DFT results

Within SOGGA, N-site P (P<sub>N</sub>) (site 2 of 5) in trigonal In<sub>3</sub>Ga<sub>3</sub>N<sub>5</sub>As in P3m1 (substitution level 1/20) is found to have a calculated energy of the lowest unoccupied state relative to the highest occupied state of 0.000 eV.